We ran SG4 on Zr2NbSi2 [P4/mbm] ([110] axis strained uniaxially by -2.4%) and found that its theoretical Eg is 0.00 eV.

When ordered Sr2AsCl0.5Br0.5 [P-1] is calculated with HSE06 hybrid DFT, the theoretical Eg is 1.29 eV.